DFT results

r²SCAN with independent particles and G0W0's gap, at long wavelengths run on TaTiAlO6 (P-421m) finished: long-wave birefringence by independent particles = 0.102, long-wave refractive index by independent particles = 2.11